Simulation summary

GGA-PBEsol gives Y2ScNiCu2Al3 (Amm2) a V/N of 18 Å³/atom.

PET-OMAD-S (machine-learned potential) gives ordered Ga₀.₂₅In₀.₇₅As (No. 10) a V/N of 22 Å³/atom.

GGA-PBEsol gives SnPtO4 (P2/m) a V/N of 11 Å³/atom.

r2SCAN meta-GGA gives Cu₃Al (No. 166) a V/N of 12 Å³/atom.

PET-MAD-S 1.6+D3(BJ) (machine-learned potential) gives MgZnPb₂Br₈ (No. 12) a V/N of 30 Å³/atom.

GGA-PBEsol gives wolframite-type ScTaO4 (P2/c) (-2% uniaxial strain along [010]) a V/N of 11 Å³/atom.

SevenNet-l3i5 (machine-learned potential) predicts that ordered Ga₀.₅Al₀.₅P (No. 160) (at a pressure of 3 GPa) has a V/N of 20 Å³/atom.

r2SCAN meta-GGA gives BaIr2Pd (R3m) a V/N of 23 Å³/atom.